At the rev-vdW-DF2 level, the band of the antisymmetric C-H stretch of CH3 bonded to Si (6 modes per cell) at the reacting site after the step Si-H* + SiMe3(NMe2) → Si-SiMe3* + HNMe2 on Si(110), with one H on each top Si atom (1.3 nm² cell) (remark: the product may have lower forms) shows a mean length of the bonds involved in the stretch of 1.102 Å.
At the LAK on r²SCAN geometries level, an In atom (neighbours O at 2.05, 2.07, 2.10, 2.17 and 2.35 Å; nearest metal Zn at 2.91 Å; 4.66 Å from the defect) at interstitial H (charge 0; as H on metal; nearest metals Zn at 1.7 Å, Ga at 2.0 Å, Zn at 3.3 Å, Zn at 3.7 Å and In at 3.7 Å) in underdense amorphous InGaZnO4 of density 4.75 g/cm³ (remark: a learned potential made the glass; the structure isn't a minimum in HSE06; the isotropic part lacks core polarization; this form is never the stable one in HSE06) shows a Fermi contact term for ¹¹⁵In of -59.9 MHz, a ¹¹⁵In hyperfine interaction along the principal axis of weakest coupling of -57.5 MHz, a middle eigenvalue of the In-115 hyperfine matrix (ordered by magnitude) of -59.9 MHz and a ¹¹⁵In A-tensor principal value (largest by absolute value) of -62.4 MHz.